Computed values

Crystal  Space group  Case  Method  Remark  Result
SnSi2O6  No. 15  S(i) center  r²SCAN, against HSE06's band edges  -  donor ionization energy ΔED from the conduction band edge 2.76 eV; acceptor level above the VBM 4.26 eV; deepest defect transition level, from the nearer of the VBM and CBM 2.49 eV
Hf4Zr3C4N4  C2/m  no spin  r2SCAN  -  mass density 9.38 g/cm³; cohesive energy Ec 7.36 eV atom⁻¹; DOS at EF 0.312 per eV per atom
ErAsSe  No. 62  -  r²SCAN+rVV10  -  heat of formation -1.7 eV atom⁻¹
TaNb8  No. 139  dilute Au solute  r2SCAN  -  enthalpy of dissolution per Au atom -0.79 eV; solution enthalpy ΔH_sol of Au at the solid solubility limit 0.10 eV; volume change per Au solute atom -2.3 Å³
CaCoAsH  No. 129  (102)-oriented surface  r2SCAN  -  surface energy σ 0.8 J/m²
rutile SnO2  No. 136  neutral V(O) center, μ_O at the O-rich limit  r2SCAN  -  defect formation enthalpy ΔHf 4.5 eV
Sr4TiN4  No. 2  -  r2SCAN  -  calculated Eg^dir 1.60 eV
Hf15Ti16MnAl16  No. 164  -  r2SCAN  -  maximum local magnetic moment 3.80 Bohr magnetons; magnetisation μ0M 0.00 T; absolute DOS spin polarization at EF 0.00 %; ferromagnetic stabilization energy relative to the lowest competing magnetic order -124 meV per magnetic atom
Ti3CrCo2  No. 164  -  r²SCAN+rVV10  -  modulus of rigidity (G) 62 GPa; Young's modulus E 158 GPa
Ba3Zn3Ga2  No. 63  (010)-oriented surface  r2SCAN  -  N2 adsorption energy ΔE_ads in the molecular state from r2SCAN -0.92 eV
CaFeO3  Pnma  -  r2SCAN  -  energy of the FM state above the lowest magnetic order (collinear or noncollinear) 0.0 meV per magnetic atom
YTiSbO6  No. 33  -  HSE06  -  calculated Eg^dir 4.51 eV; calculated electronic band gap Eg with SOC included 4.42 eV
Zr5Sb3N  No. 193  (11-22)-oriented surface  r2SCAN  on (11−22), with the saddle 0.28 eV below the gas  r2SCAN H2(g) dissociative chemisorption barrier 0 eV
Gd2Os3B5  No. 5  -  r2SCAN  the magnetic order is undecided  maximum local magnetic moment 7.02 Bohr magnetons; magnetisation μ0M 0.00 T; absolute DOS spin polarization at EF 0.00 %; ferromagnetic stabilization energy relative to the lowest competing magnetic order -3 meV per magnetic atom
Y2NiAlGe5  No. 38  (104)-oriented surface, NSP calculation  r2SCAN  -  surface energy σ 1.2 J/m²
double perovskite Ba2YIrO6  -  -  r2SCAN  -  mass density 7.42 g/cm³; energy above the lowest-energy combination of other phases -54 meV per atom; cohesive energy Ec 5.87 eV atom⁻¹; DOS at EF 0.30 per eV per atom